First-principles data

Formula  System  Method  Remark  Bader charge of C (ground state) [e]  Bader charge of C (with the core hole, counting its charge) [e]  Adsorbate's gain of Bader electrons with the core hole (which overstates the charge transfer)  Range of the initial-state C 1s shifts over the like atoms (highest less lowest) [eV]
ZnO(0001) (wurtzite, hydroxylated, 5.6 bridging OH/nm²)  C atom (in C4H10Ga; bonded to 3 H and C; one of 2 alike) of the adsorbed product of the step O-H* + GaEt3 → O-GaEt2* + C2H6, θ = 0.92 nm⁻²  r2SCAN on r2SCAN+rVV10 geometries  the slab has an unscreened polarization field; the product may have lower forms  0.05  -1.07  0.11  0.10